Within DFT (LDA), the (010) surface plane of Cs2Ge3Te5 [C2/m, monoclinic] (t_film = 4.3 Å) (remark: doubtful: it includes the strain energy of another functional's geometry) is found to have a surface energy γ of 0.25 J/m².

Within DFT (r2SCAN), the neutral V_Ru defect (next to 6 Al and 2 Ti) in TiRu6Al5 [I4/mmm, tetragonal] (relative to the pure elements, supercell of 24 atoms) is found to have a formation energy E_f of 1.71 eV.

The (311) surface plane of NiGe2 [Fm-3m, cubic] (t_film = 8.5 Å) was studied in DFT-PBEsol, where its E_vac − EF equals 4.77 eV.

BaPdAgZn [R3m, rhombohedral] was studied in hybrid DFT (HSE06), where its mean atomic volume equals 25.4 Å³/atom.

The (11-20) surface plane of Mg2InN [R-3m, rhombohedral] (t_film = 9.6 Å) was studied in r2SCAN+D3(BJ)-ATM, where its electronic density of states near the Fermi level (within about 0.2 eV) equals 0.257 states/eV per atom.

Within DFT (r2SCAN), IrCo11 [P-6m2, hexagonal] (remark: doubtful: it includes the strain energy of another functional's geometry) is found to have a formation enthalpy of 0.04 eV per atom.

Within DFT (r2SCAN), YZr3Cu2 [P4mm, tetragonal] is found to have a second-order elastic constant C33 of 137.9 GPa, a second-order elastic constant C44 of 49.28 GPa, a νH of 0.312, a polycrystalline P-wave velocity of 4.714 km/s, a transverse wave speed cT in a polycrystalline solid of 2.466 km/s and a Debye temperature derived from elastic moduli of 300.3 K.

Within hybrid DFT (HSE06), the (110) surface plane of WIr5Al4 [P4/mmm, tetragonal] (t_film = 8.2 Å) is found to have an E_vac − EF of 5.05 eV.

Within hybrid DFT (HSE06), the neutral V_Sr defect in Sr2GeO4 [I4/mmm, tetragonal] (simulation box of 35 atoms) is found to have a computed widest gap in the density of states around EF of 3.951 eV, a computed E_LUMO − E_HOMO of 0.053 eV, a net μ_spin per cell of 2 μB and a highest spin moment of any atom of 0.342 μB.

Within DFT (LDA), Nb4CoAg2 [Cmmm, orthorhombic] is found to have an electronic density of states near the Fermi level (within about 0.4 eV) of 1.072 states/eV per atom.

Cd substituting for Ag in Au2Ag [Fddd] (1 in 8) was studied in BLYP (remark: doubtful: it includes the strain energy of another functional's geometry), where its ΔE_sub equals -0.35 eV.

A neutral H interstitial in TiNb2WAl12 [Cmm2] (48-atom cell) was studied in LAK, where its electronic density of states near the Fermi level (within about 0.4 eV) equals 0.178 states/eV per atom.

Within DFT (r2SCAN), vanadium incorporated on the Ni sublattice in Ni3Sn-type Ni3In (1 in every 18 substituted) (remark: doubtful: it includes the strain energy of another functional's geometry) is found to have a ΔE_sub of 0.00 eV.

Within r2SCAN+SOC, the (100) surface plane of VPtB [Cmcm, orthorhombic] (t_film = 9.3 Å) (remark: doubtful: it includes the strain energy of another functional's geometry) is found to have a surface energy γ of 2.94 J/m².

Rb2TeSeS4 [P1, triclinic] was studied in DFT (LDA) (remark: doubtful), where its hole effective mass (harmonic mean over directions) equals 1.149 m₀.

Within hybrid DFT (HSE06), the (100) surface plane of CrSnO4 [I-4m2, tetragonal] (t_film = 5.7 Å) is found to have an ionization potential of 5.94 eV.